First-principles data

Q: What does r2SCAN give for tetragonal InZr₃ (I4/mmm, No. 139)?
A: The ρλ figure of merit for basal-plane transport is 11.03 10⁻¹⁶ Ω m² and the ρλ along the c-axis is 32.39 10⁻¹⁶ Ω m².